1. HgTl2Te (space group R-3m, rhombohedral): r2SCAN+rVV10 energy above the convex hull 23 meV atom⁻¹, cohesive energy (E_coh) 2.22 eV/atom, theoretical density 9.53 g/cc, ΔE_f with SOC -0.178 eV/atom
2. Rb2CeW3O12 (space group R-3m): r²SCAN average volume per atom 16.4 Å³ per atom
3. La4CSe2S (space group P2/m, monoclinic): r2SCAN+rVV10 average volume per atom 25.7 Å³ per atom
4. AgVTeO5 (space group P2_1/c, monoclinic): r²SCAN calculated bandgap 2.64 eV